H2CdO2, sheet by r2SCAN -> cell parameter a 3.520 Å, height difference Δz between the highest and lowest atoms 4.139 Å